r²SCAN+rVV10 run on Ti2MnNiGe2 (No. 31), (103) facet finished: γ_surf = 2.1 J/m²
HSE06 hybrid DFT run on Ba2La2MgIr2O12 (No. 148) finished: calculated minimum direct band gap = 2.17 eV